Computed values

r²SCAN+D3(BJ) gives CaAl2O4 (P21/m) a calculated widest gap near the Fermi level of 5.728 eV and a calculated gap between filled and empty levels of 5.728 eV.

HSE06 predicts that a Ta-for-Te substitution in Li2SiTeO6 (R3) (substituted fraction x = 1/7) has a calculated widest gap near the Fermi level of 4.865 eV, a calculated gap between filled and empty levels of 0.718 eV, a net spin moment of the cell of 1 μB and a largest spin moment on one atom of 0.172 μB.